Simulation summary

MnFeSeTe (Pmm2), sheet, 1 layer by PBE+D3(BJ) → net magnetic moment μ 0.94 μB per atom
Janus PtSSe, atomically thin sheet, 5 ML by DFT-PBE → work function φ 4.35 eV
B2NP (P3m1) by HSE06@PBE → theoretical energy band gap 1.05 eV
GeCrTe3, neutral Cr vacancy in a sheet, 30-atom cell by DFT-PBEsol (remark: doubtful: the moment doesn't fit the electron count, so bands are partly filled on this k-mesh) → M<sub>tot</sub> per cell 13 μB, largest local magnetic moment (spin contribution) 2.771 μB
orthorhombic RbHg<sub>2</sub> (Imma), (100)-oriented surface, 5.3 Å thin film by DFT-PBEsol → γ<sub>surf</sub> 0.26 J/m²
cubic LiSrTiH<sub>6</sub> (F-43m), Cd substitutional on Li (Cd<sub>Li</sub>), substituted fraction x = 1/4 by HSEsol (remark: doubtful) → theoretical widest DOS gap near the Fermi level E<sub>F</sub> 1.305 eV
orthorhombic Sc<sub>2</sub>AlN<sub>3</sub> (Immm), (001)-oriented surface, 18.5 Å thin film by DFT-PBEsol → EA 2.78 eV
bcc Mo, (001)-oriented surface, 6.3 Å thin film by DFT-PBEsol → N(E) within ~0.2 eV of E<sub>F</sub> 1.298 states/eV per atom
Ge3Si (P3m1), neutral Si vacancy (site 2 of 2), 32-atom cell, Ge-rich by DFT-PBE → defect formation energy 2.20 eV
trigonal LiAg (P3m1), neutral Ag vacancy (V<sub>Ag</sub>) (site 2 of 2), supercell of 36 atoms, under silver-rich conditions by BLYP (remark: doubtful: it includes the strain energy of another functional's geometry) → defect formation energy 0.64 eV
GeBi2Te4, S substituting for Te (next to 3 Bi) in a sheet, 1 in 16 by HSE06@PBE → theoretical widest DOS gap near the Fermi level E<sub>F</sub> 0.656 eV, theoretical HOMO-LUMO gap 0.656 eV
Sb4SSe5, neutral Se vacancy (site 2 of 3) in a sheet, 20-atom cell by TPSS → IP 4.85 eV